First-principles data

According to HSE, a silicon-on-gallium substitution neighboring a manganese-on-gallium substitution in wurtzite GaN (charge 0, spin 5/2, about Cs symmetry, nucleus: Ga with 4 N at 1.90 to 1.96 Å, 3.19 Å from the atom with the most spin, mean of 2 alike) has a quadrupole coupling eQVzz/h of ⁶⁹Ga of -11.3 MHz, a field-gradient asymmetry η of 0.37, a net spin on the atom (in its Voronoi cell) of 0.010 electrons, a net s spin on the atom (in its PAW sphere) of 0.002 electrons, a net p spin on the atom (in its PAW sphere) of 0.003 electrons and a net d spin on the atom (in its PAW sphere) of 0.003 electrons.